At the r2SCAN meta-GGA level, Ag2Hf2NbPO10 [C2] (remark: doubtful: the cell and its end members may not have kept one structure) shows an energy of mixing from AgHfPO5 and AgHfNbO5 in the C2/c structure of 10.74 meV/atom.